First-principles data

r2SCAN run on Zr7Ir3 [P63mc] finished: ħω_p (intraband, unscreened) = 1.76 eV, lowest plasmon frequency = 16.60 eV, plasmonic FOM (−Re ε/Im ε) at 633 nm = 0.14, total solar absorptance of an opaque surface = 40 %, luminous transmittance of a 10 nm thick film = 22 %, hyperbolic spectral bandwidth Δ(ħω) = 0.00 eV